Compound, System, Method, Remark, Result
amorphous SiO2 with 4.1 OH per nm², "reaction O-[C10H23Si]* + HfCp(NMe2)3 → O-Hf(C5H5)(NMe2)2* + [C10H23Si]NMe2 (HfCp(NMe2)3 = (cyclopentadienyl)tris(dimethylamido)hafnium) at a full inhibitor layer of (dimethylamino)dimethyl(octyl)silane (bound by SiMe2(nOct)(NMe2) + H* → SiC10H23* + C2H7N; 2.8 per nm²), 1.45 nm² cell, gas at 10 Pa", transition-state theory on ωB97M-V//r²SCAN+rVV10, not checked against measurements; a higher saddle may lie on the way; a spectator ligand has slipped on or left its metal; an unconfirmed saddle; one patch of a glass that a learned potential made; the separated products may be too high; the slab has a lower form; with estimated vibrations, "log10 of net reaction events per site per second at 150 °C, disregarding competing reactions -30.0; log10 of net reaction events per site per second at 250 °C, disregarding competing reactions -25.2; log10 of net reaction events per site per second at 350 °C, disregarding competing reactions -21.9"
clean (0001) facet of Ru, "reaction Ru(acac)3 → C15H20O6Ru* + H* (by C-H scission; Ru(acac)3 = tris(acetylacetonato)ruthenium) at a full inhibitor layer of (dimethylamino)trimethylsilane (bound by SiMe3(NMe2) → SiC5H14N* + ½ H2; 1.9 per nm²), supercell area of 1.57 nm²", r²SCAN+rVV10, "an unconfirmed saddle; the inhibitors move aside, over an unknown barrier", Bader partial charge on the reacting Ru atom in the transition-state structure 0.07 e; Bader partial charge on the reacting C atom in the transition-state structure -0.19 e; Bader partial charge on the reacting H atom in the transition-state structure -0.07 e